Within r2SCAN+rVV10, TiCu5 (Cmmm) is found to have a ΔEf of 0.01 eV/atom. Within RPA@r2SCAN, NiAs-type IrSn (P6_3/mmc) is found to have a ΔEf of -0.29 eV/atom. Within DFT (r2SCAN), ZrCrV4C2 (Amm2) (1 + 1 superlattice) is found to have a ΔEf of -0.23 eV/atom. USbTe (P4/nmm) was studied in TM (remark: doubtful: it includes the strain energy of another functional's geometry), where its ΔEf equals -0.66 eV/atom. Within DFT (r2SCAN), BaSrCa4SeTe5 (C2/m) (2 + 2 superlattice) is found to have a ΔEf of -2.00 eV/atom. Hf2Zr2C (P4/mmm) (periodic 3/3 multilayer) was studied in BEEF-vdW, where its ΔEf equals -0.27 eV/atom. Ta4WRu (P4/mmm) was studied in DFT (r2SCAN), where its ΔEf equals -0.25 eV/atom. Within MACE-MPA-0 (machine-learned potential), SmCoGe (P4/nmm) is found to have a ΔEf of -0.62 eV/atom. Within vdW-DF3-opt1, Ti6HfAl (P-3m1) (periodic 2/2 multilayer) (remark: doubtful: it includes the strain energy of another functional's geometry) is found to have a ΔEf of -0.10 eV/atom. Within DFT (r2SCAN), SrNiCuGe (P63mc) is found to have a ΔEf of -0.36 eV/atom. Cr3Ge (P63/mmc) was studied in DFT (r2SCAN), where its ΔEf equals 0.25 eV/atom. Sr2AgHgBi2 (P3m1) (periodic 1/1 multilayer) was studied in optB88-vdW (remark: doubtful: it includes the strain energy of another functional's geometry), where its ΔEf equals -0.60 eV/atom.